Calculated properties

DD-PBE0 on HSE06 geometries gives As on N's site next to B on Ga's site in wurtzite GaN in P63mc (charge +1, spin 1/2, about Cs symmetry, nucleus: Ga with 3 N at 1.92 to 1.93 Å and 1 As at 2.31 Å, 2.31 Å from the atom with the most spin, mean of 2 alike) (remark: the isotropic part lacks core polarization) an isotropic hyperfine parameter a(⁶⁹Ga) of -33.1 MHz and a ⁶⁹Ga anisotropic hyperfine parameter b (A∥ = a + 2b) of 4.60 MHz.